r²SCAN predicts that O_N near the SiO2/Si3N4 interface (z = 0.5 Å into a-Si3N4 (z = 0 at interface 2), bonding neighbors: 3 Si) (remark: one site in one model; shallow levels aren't counted) has a thermodynamically stable charge state with EF at the valence band maximum of amorphous Si3N4 of 1 e and a thermodynamically stable charge state for EF at the a-Si3N4 CBM of -1 e.